| Crystal | Symmetry | System | Theory | Result |
|---|---|---|---|---|
| ScPt3Ga3 | R-3 | - | DFT (r2SCAN) | cell length a 6.753 Å; c-axis length 17.60 Å |
| Sr₂YSbO₆ | R-3, No. 148 | substitutional Hf impurity at the Y site (Hf_Y), 14.3% Hf | DFT (r2SCAN) | cell length a 5.867 Å; c-axis length 14.16 Å; mean distance between the dopant and its 6 nearest neighbours 2.093 Å; per-atom volume change ΔV/V0 -0.182 % |
| HfTa₅N₆ | P-3m1, No. 164 | - | DFT (r2SCAN) | cell length a 2.928 Å; c-axis length 17.66 Å |
| CrMo₂CN₂ | P-6m2, No. 187 | - | DFT (r2SCAN) | cell length a 2.837 Å; c-axis length 8.181 Å |